Calculated properties

Q: What does ωB97M-V with measured sublimation enthalpies give for the reaction Rh(C2H4)2Cp(g) + 49/2 H2O2(g) → Rh(s) + 9 CO2(g) + 31 H2O(g) (remark: this method missed its lab check)?
A: The heat of reaction at 298 K (ΔH) is -81.51 eV.